{"formula": "Ge3 Ir7 Si1", "sg": "P-6m2", "xc": "GGA-PBEsol", "remark": "doubtful: it relaxed to a cell whose proportions differ from the given one's by over 8%", "lowest zone-centre optic mode frequency (negative when imaginary) [cm^-1]": -95.90}
{"formula": "Co1 Rh1 Ta1 Zn1", "sg": "F-43m", "xc": "PET-OMat-S (machine-learned potential)", "remark": "doubtful: the cell is unstable against strain in DFT", "VRH shear modulus G [GPa]": 51.40, "VRH Young's modulus [GPa]": 141.9, "c11 [GPa]": 221.5, "c12 [GPa]": 184.9, "c44 [GPa]": 99.39, "ν (Hill average)": 0.380}